First-principles data

## a-In-Zn-O (cation ratio In:Zn = 1:2), Zn atom (bonded to 5 O; 3.51 Å from the defect) at interstitial H (charge +1; as a hydroxyl; nearest metals Zn at 2.5 Å, In at 2.5 Å, In at 2.7 Å, In at 2.7 Å and In at 2.8 Å)
r²SCAN results
remark: not checked against measurements; a learned potential made the glass; without the cell's charged background, about 0.2 eV higher per unit of positive charge; with the core hole its sign may differ
Zn 1s BE shift (initial state only) vs. mean Zn BE of the defect-free film: -0.12 eV
initial-state contribution to the Zn 1s binding energy shift, referenced to the same atom with no defect present: 0.06 eV

## amorphous In-Ga-Zn oxide (In:Ga:Zn = 5:1:6), Zn atom (bonded to 5 O; 3.77 Å from the defect) at an O vacancy (charge 0; the missing O was bonded to 2 In and 1 Ga; nearest metals Ga at 1.5 Å, In at 1.8 Å, Zn at 3.2 Å, In at 3.3 Å and Zn at 3.4 Å)
r²SCAN results
remark: not checked against measurements; a learned potential made the glass; includes a lasting rearrangement of the glass; with the core hole its sign may differ
Zn 1s BE shift (initial state only) vs. mean Zn BE of the defect-free film: -0.15 eV
initial-state contribution to the Zn 1s binding energy shift, referenced to the same atom with no defect present: 0.02 eV

## am-InGaZnO4, Zn atom (bonded to 5 O; 3.03 Å from the defect) at an O vacancy holding one H (charge -1; as H on metal; the missing O was bonded to 3 In and 1 Zn; nearest metals Zn at 1.6 Å, In at 1.9 Å, In at 2.4 Å, In at 2.4 Å and Ga at 3.5 Å)
r²SCAN results
remark: not checked against measurements; a learned potential made the glass; metals trap two of the electrons, and in HSE06 such forms are almost never as stable as charge +1; without the cell's charged background, about 0.2 eV higher per unit of positive charge; with the core hole its sign may differ
Zn 1s BE shift (initial state only) vs. mean Zn BE of the defect-free film: -0.20 eV
initial-state contribution to the Zn 1s binding energy shift, referenced to the same atom with no defect present: -0.08 eV

## amorphous mixed oxide of indium, gallium and zinc in the atomic proportions 2:1:2, Zn atom (neighbours O at 1.99, 2.03, 2.06, 2.12 and 2.18 Å; nearest metal Ga at 2.90 Å), defect-free, quenched sample 1
r²SCAN results
remark: not checked against measurements; a learned potential made the glass
Zn 1s BE shift (initial state only) vs. mean Zn BE of the defect-free film: -0.32 eV

## amorphous In-Ga-Zn oxide (In:Ga:Zn = 10:1:1), Zn atom (neighbours O at 1.96, 2.04, 2.07, 2.07 and 2.39 Å; nearest metal In at 2.97 Å; 2.18 Å from the defect) at interstitial H (charge +1; as a hydroxyl; nearest metals Zn at 2.2 Å, In at 2.5 Å, In at 2.6 Å, In at 2.7 Å and In at 2.9 Å)
r²SCAN results
remark: not checked against measurements; a learned potential made the glass; without the cell's charged background, about 0.2 eV higher per unit of positive charge; with the core hole its sign may differ
Zn 1s BE shift (initial state only) vs. mean Zn BE of the defect-free film: -0.11 eV
initial-state contribution to the Zn 1s binding energy shift, referenced to the same atom with no defect present: 0.30 eV

## amorphous mixed oxide of indium, gallium and zinc in the atomic proportions 1:3:2, Zn atom (bonded to 5 O; 3.94 Å from the defect) at an O vacancy holding one H (charge -1; as H on metal; the missing O was bonded to 1 In and 2 Ga; nearest metals Ga at 1.8 Å, Ga at 2.0 Å, Ga at 2.8 Å, In at 3.0 Å and Zn at 3.3 Å)
r²SCAN results
remark: not checked against measurements; a learned potential made the glass; metals trap two of the electrons, and in HSE06 such forms are almost never as stable as charge +1; includes a lasting rearrangement of the glass; without the cell's charged background, about 0.2 eV higher per unit of positive charge; with the core hole its sign may differ
Zn 1s BE shift (initial state only) vs. mean Zn BE of the defect-free film: -0.27 eV
initial-state contribution to the Zn 1s binding energy shift, referenced to the same atom with no defect present: -0.64 eV

## amorphous mixed oxide of indium, gallium and zinc in the atomic proportions 2:2:1, Zn atom (neighbours O at 1.94, 1.97, 2.00 and 2.00 Å; nearest metal Ga at 3.05 Å; 2.59 Å from the defect) at interstitial H (charge +1; as a hydroxyl; nearest metals Zn at 2.4 Å, In at 2.4 Å, Zn at 2.6 Å, Ga at 2.7 Å and Zn at 2.9 Å)
r²SCAN results
remark: not checked against measurements; a learned potential made the glass; without the cell's charged background, about 0.2 eV higher per unit of positive charge; with the core hole its sign may differ
Zn 1s BE shift (initial state only) vs. mean Zn BE of the defect-free film: 0.25 eV
initial-state contribution to the Zn 1s binding energy shift, referenced to the same atom with no defect present: 0.32 eV

## amorphous mixed oxide of indium, gallium and zinc in the atomic proportions 2:1:1, Zn atom (bonded to 4 O; 2.66 Å from the defect) at an O vacancy (charge +2; the missing O was bonded to 3 In and 1 Zn; nearest metals In at 2.2 Å, In at 2.6 Å, Zn at 2.7 Å, In at 2.7 Å and In at 3.3 Å)
r²SCAN results
remark: not checked against measurements; a learned potential made the glass; includes a lasting rearrangement of the glass; without the cell's charged background, about 0.2 eV higher per unit of positive charge; with the core hole its sign may differ
Zn 1s BE shift (initial state only) vs. mean Zn BE of the defect-free film: 0.39 eV
initial-state contribution to the Zn 1s binding energy shift, referenced to the same atom with no defect present: 0.59 eV

## amorphous Ga-Zn oxide (Ga:Zn = 1:5), Zn atom (bonded to 4 O; 3.77 Å from the defect) (the lower in shift of 2 such) at an O vacancy (charge 0; the missing O was bonded to 4 Zn; nearest metals Zn at 1.6 Å, Zn at 1.7 Å, Zn at 1.7 Å, Zn at 1.9 Å and Zn at 3.7 Å)
r²SCAN results
remark: not checked against measurements; a learned potential made the glass; with the core hole its sign may differ
Zn 1s BE shift (initial state only) vs. mean Zn BE of the defect-free film: -0.04 eV
initial-state contribution to the Zn 1s binding energy shift, referenced to the same atom with no defect present: 0.01 eV

## amorphous mixed oxide of indium, gallium and zinc in the atomic proportions 4:2:3, Zn atom (bonded to 4 O; 2.84 Å from the defect) at interstitial H (charge -1; as a hydroxyl; nearest metals In at 2.3 Å, Zn at 2.5 Å, In at 2.6 Å, Zn at 2.8 Å and In at 2.9 Å)
r²SCAN results
remark: not checked against measurements; a learned potential made the glass; metals trap two of the electrons, and in HSE06 such forms are almost never as stable as charge +1; includes a lasting rearrangement of the glass; without the cell's charged background, about 0.2 eV higher per unit of positive charge; with the core hole its sign may differ
Zn 1s BE shift (initial state only) vs. mean Zn BE of the defect-free film: 0.46 eV
initial-state contribution to the Zn 1s binding energy shift, referenced to the same atom with no defect present: 0.33 eV

## a-In-Zn-O (cation ratio In:Zn = 1:1), Zn atom (neighbours O at 1.90, 2.00, 2.03 and 2.07 Å; nearest metal In at 2.90 Å), defect-free, quenched sample 4
r²SCAN results
remark: not checked against measurements; a learned potential made the glass
Zn 1s BE shift (initial state only) vs. mean Zn BE of the defect-free film: 0.15 eV

## a-In-Zn-O (cation ratio In:Zn = 1:3), Zn atom (bonded to 5 O; to 4 O without the defect; 2.30 Å from the defect) at interstitial H (charge -1; as a hydroxyl; nearest metals Zn at 2.3 Å, Zn at 2.5 Å, Zn at 2.6 Å, In at 2.7 Å and Zn at 3.0 Å)
r²SCAN results
remark: not checked against measurements; a learned potential made the glass; it may ionize in a larger cell; metals trap two of the electrons, and in HSE06 such forms are almost never as stable as charge +1; without the cell's charged background, about 0.2 eV higher per unit of positive charge; with the core hole its sign may differ
Zn 1s BE shift (initial state only) vs. mean Zn BE of the defect-free film: 0.28 eV
initial-state contribution to the Zn 1s binding energy shift, referenced to the same atom with no defect present: -0.08 eV

## amorphous mixed oxide of indium, gallium and zinc in the atomic proportions 1:1:4, Zn atom (bonded to 4 O; 3.83 Å from the defect) at an O vacancy holding two H (charge 0; as two H on metals; the missing O was bonded to 4 Zn; nearest metals Zn at 1.9 Å, Zn at 2.0 Å, Zn at 2.1 Å, Zn at 2.1 Å and Zn at 3.7 Å)
r²SCAN results
remark: not checked against measurements; a learned potential made the glass; includes a lasting rearrangement of the glass; with the core hole its sign may differ
Zn 1s BE shift (initial state only) vs. mean Zn BE of the defect-free film: -0.12 eV
initial-state contribution to the Zn 1s binding energy shift, referenced to the same atom with no defect present: -0.23 eV

## a-Ga-Zn-O (cation ratio Ga:Zn = 1:2), Zn atom (bonded to 4 O; 2.78 Å from the defect) at an O vacancy holding one H (charge -1; as H on metal; the missing O was bonded to 2 Ga and 2 Zn; nearest metals Ga at 1.8 Å, Zn at 2.6 Å, Zn at 2.8 Å, Zn at 3.3 Å and Zn at 3.4 Å)
r²SCAN results
remark: not checked against measurements; a learned potential made the glass; metals trap two of the electrons, and in HSE06 such forms are almost never as stable as charge +1; includes a lasting rearrangement of the glass; without the cell's charged background, about 0.2 eV higher per unit of positive charge; with the core hole its sign may differ
Zn 1s BE shift (initial state only) vs. mean Zn BE of the defect-free film: 0.28 eV
initial-state contribution to the Zn 1s binding energy shift, referenced to the same atom with no defect present: 0.14 eV

## amorphous In-Ga-Zn oxide (In:Ga:Zn = 1:3:6), Zn atom (bonded to 4 O; 3.62 Å from the defect) at an O vacancy (charge +2; the missing O was bonded to 1 In and 2 Zn; nearest metals In at 2.3 Å, Zn at 2.6 Å, Zn at 2.9 Å, Zn at 2.9 Å and Zn at 3.1 Å)
r²SCAN results
remark: not checked against measurements; a learned potential made the glass; without the cell's charged background, about 0.2 eV higher per unit of positive charge; with the core hole its sign may differ
Zn 1s BE shift (initial state only) vs. mean Zn BE of the defect-free film: 0.32 eV
initial-state contribution to the Zn 1s binding energy shift, referenced to the same atom with no defect present: 0.19 eV

## a-Ga-Zn-O (cation ratio Ga:Zn = 1:1), Zn atom (bonded to 3 O; to 4 O without the defect; 1.50 Å from the defect) at an O vacancy (charge 0; the missing O was bonded to 1 Ga and 3 Zn; nearest metals Zn at 1.5 Å, Ga at 1.7 Å, Zn at 1.8 Å, Zn at 2.5 Å and Ga at 3.3 Å)
r²SCAN results
remark: not checked against measurements; a learned potential made the glass; with the core hole its sign may differ
Zn 1s BE shift (initial state only) vs. mean Zn BE of the defect-free film: 0.71 eV
initial-state contribution to the Zn 1s binding energy shift, referenced to the same atom with no defect present: 1.04 eV